{"compound": "Y2Te2O7", "space_group": "P2/c", "method": "r2SCAN meta-GGA", "atomic volume [Å3/atom]": 15.0}
{"compound": "PdTe2Zr", "space_group": "P3m1, No. 156", "method": "r2SCAN meta-GGA", "atomic volume [Å3/atom]": 26.6}
{"compound": "Co15Ga16Hf", "space_group": "Fm-3m, No. 225", "method": "r2SCAN meta-GGA", "atomic volume [Å3/atom]": 12.1}
{"compound": "Ba6MgNi2W3O18", "space_group": "I4/mmm", "method": "r2SCAN meta-GGA", "atomic volume [Å3/atom]": 13.2}
{"compound": "Al2Li2O12Si3Ti", "space_group": "P21, No. 4", "method": "r2SCAN meta-GGA", "atomic volume [Å3/atom]": 10.7}
{"compound": "VBO4", "space_group": "I-4", "method": "r²SCAN+rVV10", "atomic volume [Å3/atom]": 13.2}
{"compound": "SrZn12", "space_group": "Ima2, No. 46", "method": "r2SCAN meta-GGA", "atomic volume [Å3/atom]": 16.7}
{"compound": "Na2O11Ti6", "space_group": "C2/m, No. 12", "method": "r2SCAN meta-GGA", "atomic volume [Å3/atom]": 11.3}